BC(ads) on Mo(321) by RPBE//rev-vdW-DF2 (remark: the same calculation in rev-vdW-DF2 missed its lab check) -> formation energy taking BH3(g), CH4(g) and H2(g) as reference states -0.31 eV
CH3C(C)CHCCH2(ads) on Ru(0001) by RPBE//rev-vdW-DF2 (remark: the same calculation in rev-vdW-DF2 missed its lab check) -> reaction energy of formation from gaseous CH4 and gaseous H2 6.57 eV
V_O defect in the vicinity of the polar-face 4H-SiC/nitrided SiO2 interface, 2.0 Å into the amorphous SiO2 from interface 1, the Si face, (0001), of 4H-SiC against nitrided SiO2, at a site bonded to 2 Si, Fermi level at the VBM of 4H-SiC, against O2 molecules by DFT-r2SCAN (remark: one site in one model; probably a metastable form; not checked against measurements) -> defect formation energy in charge state +2 3.06 eV, defect formation energy in charge state +1 5.70 eV
TiHF3 adsorbate on γ-phase TiAl(110) with Al termination by optB88-vdW//rev-vdW-DF2 (remark: the same calculation in rev-vdW-DF2 missed its lab check) -> ΔE_f (vs. Ti(s), HF(g), H2(g)) -6.88 eV
NH2/Ir(111) (methylcyclopentadienyl precoverage 1.2 nm⁻²), periodic surface cell of 1.61 square nanometres by optB88-vdW//rev-vdW-DF2 (remark: the same calculation in rev-vdW-DF2 missed its lab check on clean surfaces) -> reaction energy of formation from gaseous NH3 and gaseous H2 -0.31 eV
SiBr on tetragonal WSi2(112) with Si termination by rev-vdW-DF2 (remark: this method missed its lab check) -> formation energy taking SiH4(g), HBr(g) and H2(g) as reference states -1.20 eV
adsorbed cyclic CH(Si)CHCHCHCH on the CoSi(100) surface exposing both Co and Si by rev-vdW-DF2 (remark: this method missed its lab check) -> formation energy taking SiH4(g), CH4(g) and H2(g) as reference states 4.43 eV
SiCl(ads) on CoSi2(111) with Si termination and a precoverage of 16.1 Si/nm², periodic surface cell of 1.12 square nanometres by RPBE//rev-vdW-DF2 (remark: the same calculation in rev-vdW-DF2 missed its lab check on clean surfaces) -> formation energy taking SiH4(g), HCl(g) and H2(g) as reference states -0.53 eV, change in adsorption energy relative to the clean surface (positive = weaker binding) 0.66 eV
CH3C(CH)(CH2)NH2 adsorbate on the mixed molybdenum/nitrogen termination of beta-Mo2N(001) by r2SCAN+rVV10//rev-vdW-DF2 (remark: the same calculation in rev-vdW-DF2 missed its lab check) -> formation energy taking CH4(g), NH3(g) and H2(g) as reference states 2.14 eV
AlH(acac) adsorbed on Rh(111), acac: acetylacetonate by rev-vdW-DF2 (remark: this method missed its lab check) -> ΔE_form (ref. Al(s), CH4(g), H2O(g), H2(g)) 1.24 eV
SiN(CH3)2 on Si-terminated NiSi2(111) by r2SCAN+rVV10//rev-vdW-DF2 (remark: the same calculation in rev-vdW-DF2 missed its lab check) -> formation energy referenced to gas-phase CH4, NH3, SiH4 and H2 1.07 eV
O_i in amorphous InGaZnO4, at a site where it rests at charge 0 as a peroxide ion, with O bonded to Ga at 1.98 Å, Zn at 2.23 Å, In at 2.25 Å, and O bonded to Ga at 1.97 Å, Zn at 2.43 Å, Fermi level at the conduction band minimum, against ½O2 by DFT-HSE06 (remark: a learned potential made the glass; not checked against measurements, and a related check on crystals missed; a single hole may be bound too weakly; one site in one model) -> formation energy in charge state -1 0.00 eV
F-doped amorphous In-Ga-O (one F_O, In:Ga = 1:1), site: O, original coordination: 2 Ga (1.82, 2.01 Å) + 2 In (2.16, 2.20 Å), Fermi level: CBM, reference states: ½F2 and ½O2 by DD-PBE0 (remark: a learned potential made the glass; not checked against measurements; one site in one model) -> formation energy in charge state +1 -0.49 eV, formation energy in charge state -1 0.80 eV
cyclo[CH2CHCHCHCHCHCHCH] adsorbed on Al-terminated θ-CuAl2(001) by r2SCAN+rVV10//rev-vdW-DF2 (remark: the same calculation in rev-vdW-DF2 missed its lab check) -> reaction energy of formation from gaseous CH4 and gaseous H2 9.20 eV
MoBr2 adsorbed on (112)-oriented, Si-terminated tetragonal MoSi2 after prior adsorption of 12.1 O atoms/nm², periodic surface cell of 1.24 square nanometres by optB88-vdW//rev-vdW-DF2 (remark: the same calculation in rev-vdW-DF2 missed its lab check on clean surfaces; the surface itself rearranges; a bond is so stretched that an adsorbate may be little more than its pieces; the layer has a lower arrangement that the search missed; may include a further rebuilding of the surface) -> ΔE_f (vs. Mo(s), HBr(g), H2(g)) -1.36 eV, change in adsorption energy relative to the clean surface (positive = weaker binding) 1.79 eV
CHC on Si-terminated NbSi2(10-12) by optB88-vdW//rev-vdW-DF2 (remark: the same calculation in rev-vdW-DF2 missed its lab check) -> reaction energy of formation from gaseous CH4 and gaseous H2 2.09 eV
O vacancy near an interface of the HfO2/SiO2/Si(001) stack, 2.1 Å into the amorphous SiO2 from interface 2, the first interface of SiO2 with HfO2, at a site bonded to 2 Si, Fermi level at the VBM of Si, against O2 molecules by DFT-r2SCAN (remark: one site in one model; includes a wider rearrangement of the stack; not checked against measurements) -> defect formation energy in charge state +2 6.27 eV
NH2 adsorbed on Hf/N-terminated HfN(100) by r2SCAN+rVV10//rev-vdW-DF2 (remark: the same calculation in rev-vdW-DF2 missed its lab check; the program warned about an electronic state) -> reaction energy of formation from gaseous NH3 and gaseous H2 -1.34 eV
an S vacancy near the interface of amorphous HfO2 on monolayer MoS2, 1.5 Å into the monolayer MoS2 from interface 2, at a site bonded to 3 Mo, Fermi level at the VBM of monolayer MoS2, against orthorhombic S8 by r2SCAN+rVV10 (remark: one site in one model; a broken-symmetry spin state; not checked against measurements) -> defect formation energy in charge state -1 4.34 eV
CCC on MnP-type RhSi(011), Si-terminated, in the b < a < c axis setting by RPBE//rev-vdW-DF2 (remark: the same calculation in rev-vdW-DF2 missed its lab check) -> reaction energy of formation from gaseous CH4 and gaseous H2 7.37 eV
CuO(dmap) adsorbed on Cu(111), dmap: 1-dimethylamino-2-propoxide by RPBE//rev-vdW-DF2 (remark: the same calculation in rev-vdW-DF2 missed its lab check) -> E_form (ref. Cu(s), CH4(g), H2O(g), NH3(g), H2(g)) 7.56 eV
Ni(PF3)2 adsorbed on Ni/Si-terminated NiSi(010) (axes b < a < c) by RPBE//rev-vdW-DF2 (remark: the same calculation in rev-vdW-DF2 missed its lab check) -> ΔE_form (ref. Ni(s), HF(g), PH3(g), H2(g)) -3.30 eV
TaI2 adsorbed on Al-terminated Al3Ta(110) by optB88-vdW//rev-vdW-DF2 (remark: the same calculation in rev-vdW-DF2 missed its lab check) -> ΔE_f (vs. Ta(s), HI(g), H2(g)) -2.68 eV
CH2N(C)CH2 adsorbed on Ni-terminated δ-Ni2Si(100) (axes b < a < c) by optB88-vdW//rev-vdW-DF2 (remark: the same calculation in rev-vdW-DF2 missed its lab check) -> formation energy taking CH4(g), NH3(g) and H2(g) as reference states 4.53 eV